[r2SCAN+rVV10 with HSE06 band edges] AgP2ScSe6 (P-31c), Cl_Se center: ε(+1/0) − Ev = 0.83 eV, Ec − ε(+1/0) = 1.55 eV, ε(0/-1) − Ev = 1.03 eV, Ec − ε(0/-1) = 1.35 eV